First-principles data

We ran DFT-PBE on 14H-SiC and found that its theoretical smallest direct gap is 2.906 eV. As measured, SiC (cubic, F-43m) has a smallest direct gap of 6.0 eV (300 K).

When BaAl4 [I4/mmm] (-4.5% biaxial strain in the (100) plane) is calculated with DFT-PBEsol, the cell volume per atom is 22 Å^3/atom.

When In4As3P [P-43m] is calculated with PET-OMat-S (machine-learned potential) (remark: without LO-TO splitting), the highest phonon wavenumber at q = 0 (without LO–TO splitting) is 278 1/cm.

When rutile (TiO2) (-0.5% biaxial strain in the (001) plane) is calculated with DFT (r2SCAN), the elastic strain energy is 0.633 meV atom⁻¹ and the mean biaxial stress (tension positive) is -1.956 GPa.

When CuSrBaO3 [Imm2] is calculated with revTPSS (remark: doubtful: it includes the strain energy of another functional's geometry), the enthalpy of formation is -2.0 eV per atom.

When ordered Ta0.5Nb0.5Co2 [F-43m] is calculated with DFT-PBE, the mean density of states in a window of roughly ±0.2 eV centred on EF is 1.524 states/eV per atom, the spin polarization near EF is -12.45 % and the maximum local spin moment is 0.265 μ_B.

We ran rev-vdW-DF2 on ordered W0.75Mo0.25Se1.25Te0.75 [P3m1] (-0.5% biaxial strain in the (0001) plane) and found that its cell volume per atom is 22 Å^3/atom.

When InAl7N8 [P3m1] is calculated with RPBE, the theoretical smallest direct gap is 1.421 eV.